Calculated properties

DFT (r2SCAN) run on Cl6 Cs1 V1(010) slab [C2/m], 17.2 Å film finished: theoretical direct gap Eg,dir = 1.024 eV
DFT (LDA) run on cuprite Cu₂O, ruthenium on the copper site, 1 in 16 (remark: doubtful: the moment doesn't fit the electron count, so bands are partly filled on this k-mesh) finished: net μ_spin per cell = 2.567 Bohr magnetons, largest on-site spin moment = 1.520 Bohr magnetons
DFT (r2SCAN) run on Al2 N1 Ti6 [P3̄m1], neutral aluminum on the titanium site, 27-atom cell finished: D(E) averaged from about 0.4 eV below to about 0.4 eV above EF = 0.855 states/eV per atom
DFT (PBEsol) run on N6 Sc1 Y2 Zr3(010) slab [C2/m], 4.9 Å film finished: D(E) averaged from about 0.2 eV below to about 0.2 eV above EF = 0.521 states/eV per atom
PBEsol+D3(BJ) run on CaAg2GeS2Se2 [C2] finished: electron effective mass m* = 0.23 m₀
PET-OMat-S (machine-learned potential) run on Mg2Zn5S7 [R3m], neutral Zn vacancy (site 1 of 5), 42-atom cell, from the pure elements finished: defect formation enthalpy ΔHf = 3.97 eV
vdW-DF3-opt1 run on Cd4 S3 Te1 [Cm] finished: theoretical electronic band gap = 0.23 eV
DFT (r2SCAN) run on 2H-AgAlO₂, nickel on the silver site, 1 in 8 finished: a = 2.870 Å, c-axis length = 12.14 Å, average nearest-neighbor distance at the 2-coordinate dopant site = 1.971 Å, atomic volume change ΔΩ/Ω0 = -1.554 %
MACE-MPA-0 (machine-learned potential) run on Ir1 Ru1(001) slab [Pmma], 14.1 Å film finished: surface energy γ = 2.63 J m⁻²
BEEF-vdW run on Ag4 Al3 [Cm] finished: D(E) averaged from about 0.4 eV below to about 0.4 eV above EF = 0.291 states/eV per atom
TASK run on Al2 O6 Sr3 [I4/mmm] finished: reciprocal of the direction-averaged inverse hole effective mass = 1.085 m₀
PBE0-1/3 run on Br4 In1 K2 Na1 [P2/m], neutral missing potassium atom (site 2 of 2), 32-atom cell (remark: doubtful: the run may have ended in a false, metastable or unconverged electronic or spin state) finished: theoretical largest spacing between adjacent energy levels near the Fermi level = 3.722 eV, theoretical HOMO-LUMO gap = 0.000 eV